PET-OMat-S (machine-learned potential) run on trigonal BiCo2F9 (P321) (remark: without LO-TO splitting) finished: top optical phonon = 573 cm-1
SevenNet-0 (machine-learned potential) run on rhombohedral TiGaF6 (R-3) (remark: without LO-TO splitting) finished: top optical phonon = 540 cm-1
PET-MAD-S 1.6 (machine-learned potential) run on hexagonal Ta4AuC2Bi (P-6m2) (remark: without LO-TO splitting) finished: top optical phonon = 606 cm-1
GGA-PBEsol run on tetragonal KNi2Te2 (I4/mmm) (remark: without LO-TO splitting) finished: top optical phonon = 221 cm-1
GGA-PBEsol run on orthorhombic Y2PbSi (Amm2) (remark: without LO-TO splitting) finished: top optical phonon = 265 cm-1
GGA-PBEsol run on GeSeTe, sheet, +1% biaxial strain in its plane (remark: without LO-TO splitting) finished: top optical phonon = 244 cm-1
LDA run on rhombohedral SbInF6 (R-3) (remark: doubtful: it relaxed to a cell whose proportions differ from the given one's by over 8%; without LO-TO splitting) finished: top optical phonon = 527 cm-1
GGA-PBEsol run on tetragonal LuLiSn2 (P4/nmm) (remark: without LO-TO splitting) finished: top optical phonon = 381 cm-1
GGA-PBEsol run on V2Fe (I4/mmm) (remark: without LO-TO splitting) finished: top optical phonon = 341 cm-1
PET-MAD-S 1.6 (machine-learned potential) run on tetragonal ordered Cd0.25Hg0.25Zn0.5S (I-42m) (remark: without LO-TO splitting) finished: top optical phonon = 308 cm-1
PET-MAD-S 1.6 (machine-learned potential) run on tetragonal Zn2AuGaSe4 (I-42m) (remark: without LO-TO splitting) finished: top optical phonon = 243 cm-1
MACE-MPA-0 (machine-learned potential) run on orthorhombic Na2Ni3O4 (Immm) (remark: without LO-TO splitting) finished: top optical phonon = 424 cm-1
PET-OMat-S (machine-learned potential) run on hexagonal V3Hf3GeSi2 (P-62m) (remark: without LO-TO splitting) finished: top optical phonon = 369 cm-1
rVV10 run on monoclinic ordered GaSbSe1.5Te1.5 (P2/m) (remark: without LO-TO splitting) finished: top optical phonon = 185 cm-1
MACE-MPA-0 (machine-learned potential) run on tetragonal W2Ag4CuNi (P4/nmm) (remark: without LO-TO splitting) finished: top optical phonon = 191 cm-1
GGA-PBEsol run on rhombohedral ZnSiN2 (R3m) (remark: without LO-TO splitting) finished: top optical phonon = 999 cm-1